r2SCAN+U gives Cu6TaO8 [F222] a Fermi-level DOS projected onto Cu 3d orbitals (per eV per Cu atom) of 0.086, a Fermi-level DOS projected onto Ta 5d orbitals (per eV per Ta atom) of 0.013 and a Fermi-level DOS projected onto O 2p orbitals (per eV per O atom) of 0.024. r2SCAN gives MnPd2Cu [P4/mmm] a Fermi-level DOS projected onto Mn 3d orbitals (per eV per Mn atom) of 0.18, a Fermi-level DOS projected onto Pd 4d orbitals (per eV per Pd atom) of 0.13 and a Fermi-level DOS projected onto Cu 3d orbitals (per eV per Cu atom) of 0.085. r2SCAN predicts that HfZrCO [R3m] has a Fermi-level DOS projected onto Hf 5d orbitals (per eV per Hf atom) of 0.32, a Fermi-level DOS projected onto Zr 4d orbitals (per eV per Zr atom) of 0.49, a Fermi-level DOS projected onto C 2p orbitals (per eV per C atom) of 0.058 and a Fermi-level DOS projected onto O 2p orbitals (per eV per O atom) of 0.072. r2SCAN predicts that Sc8AgTe3 [Pm] has a Fermi-level DOS projected onto Sc 3d orbitals (per eV per Sc atom) of 1.14, a Fermi-level DOS projected onto Ag 4d orbitals (per eV per Ag atom) of 0.083, a Fermi-level DOS projected onto Te 5s orbitals (per eV per Te atom) of 0.008 and a Fermi-level DOS projected onto Te 5p orbitals (per eV per Te atom) of 0.048. r2SCAN predicts that Ni8BAs2 [C2/m] has a Fermi-level DOS projected onto Ni 3d orbitals (per eV per Ni atom) of 0.51, a Fermi-level DOS projected onto B 2p orbitals (per eV per B atom) of 0.16, a Fermi-level DOS projected onto As 4s orbitals (per eV per As atom) of 0.042 and a Fermi-level DOS projected onto As 4p orbitals (per eV per As atom) of 0.22. r2SCAN predicts that VFe2Pd [P4/mmm] has a Fermi-level DOS projected onto V 3d orbitals (per eV per V atom) of 0.59, a Fermi-level DOS projected onto Fe 3d orbitals (per eV per Fe atom) of 0.63 and a Fermi-level DOS projected onto Pd 4d orbitals (per eV per Pd atom) of 0.14. r2SCAN gives CuPdOSe [P4/nmm] a Fermi-level DOS projected onto Cu 3d orbitals (per eV per Cu atom) of 0.25, a Fermi-level DOS projected onto Pd 4d orbitals (per eV per Pd atom) of 0.34, a Fermi-level DOS projected onto O 2p orbitals (per eV per O atom) of 0.28 and a Fermi-level DOS projected onto Se 4p orbitals (per eV per Se atom) of 0.37. r2SCAN predicts that MgMn4GaC2 [P-6m2] has a Fermi-level DOS projected onto Mn 3d orbitals (per eV per Mn atom) of 0.44, a Fermi-level DOS projected onto Ga 4s orbitals (per eV per Ga atom) of 0.021, a Fermi-level DOS projected onto Ga 4p orbitals (per eV per Ga atom) of 0.12 and a Fermi-level DOS projected onto C 2p orbitals (per eV per C atom) of 0.062. r2SCAN predicts that Ni5Cu2Al [Pbam] has a Fermi-level DOS projected onto Ni 3d orbitals (per eV per Ni atom) of 0.82, a Fermi-level DOS projected onto Cu 3d orbitals (per eV per Cu atom) of 0.19 and a Fermi-level DOS projected onto Al 3p orbitals (per eV per Al atom) of 0.26. r2SCAN+rVV10 predicts that Ra2N2I [C2/c] has a Fermi-level DOS projected onto Ra 6d orbitals (per eV per Ra atom) of 0.26, a Fermi-level DOS projected onto N 2p orbitals (per eV per N atom) of 0.55 and a Fermi-level DOS projected onto I 5p orbitals (per eV per I atom) of 0.013. r2SCAN predicts that Ca2ScTcO6 [P21/c] has a Fermi-level DOS projected onto Ca 3d orbitals (per eV per Ca atom) of 0.023, a Fermi-level DOS projected onto Sc 3d orbitals (per eV per Sc atom) of 0.017, a Fermi-level DOS projected onto Tc 4d orbitals (per eV per Tc atom) of 0.92 and a Fermi-level DOS projected onto O 2p orbitals (per eV per O atom) of 0.12. r2SCAN gives Ba2Pd6AlAs [R-3m] a Fermi-level DOS projected onto Ba 5d orbitals (per eV per Ba atom) of 0.050, a Fermi-level DOS projected onto Pd 4d orbitals (per eV per Pd atom) of 0.10, a Fermi-level DOS projected onto Al 3p orbitals (per eV per Al atom) of 0.038, a Fermi-level DOS projected onto As 4s orbitals (per eV per As atom) of 0.001 and a Fermi-level DOS projected onto As 4p orbitals (per eV per As atom) of 0.19.